HSE gives Cd3N2 in C2/m an electronic DOS in a window of about ±0.4 eV centered on the Fermi energy of 0.047 states/eV per atom.

optB88-vdW predicts that ordered Ba₀.₅Ca₀.₅Au₂Si₂ in No. 65 has an electronic DOS in a window of about ±0.4 eV centered on the Fermi energy of 0.334 states/eV per atom.